Simulation summary

## monoclinic ordered CdGeSb1.5P0.5 (C2)
r2SCAN+rVV10 results
remark: the crystal is unstable
ΔE for Cd(s) release: -0.17 eV per Cd atom